Calculated properties

crystal & space group & system & method & cell parameter a [angstrom] & cell length c [angstrom] & mean distance between the dopant and its 8 nearest neighbours [angstrom] & per-atom volume change ΔV/V0 [%] \\
\hline
lead diselenide & I4/mcm & Mg-on-Pb substitution, on 1 of 8 sublattice sites & GGA-PBEsol & 6.311 & 7.703 & 2.920 & -2.416 \\